Calculated properties

BaZnOS (Pca2₁, orthorhombic), neutral Ba monovacancy, 32-site supercell by SOGGA (remark: doubtful) → theoretical electronic gap between occupied and empty levels 0.000 eV
Ti4Ni7Ge6 (Im-3m), Mn substituting for Ni (6-fold site), 1 in 14 by LDA → D(E) averaged from about 0.4 eV below to about 0.4 eV above E_F 0.810 states/eV per atom
Sc₂Ru₃In (100) (Cmmm, orthorhombic), d_slab = 6.6 Å by MS-B86bl → electron work function 4.2 eV
ZrTi₄Ir (100) (C2/m, monoclinic), d_slab = 4.0 Å by r²SCAN → D(E) averaged from about 0.2 eV below to about 0.2 eV above E_F 1.412 states/eV per atom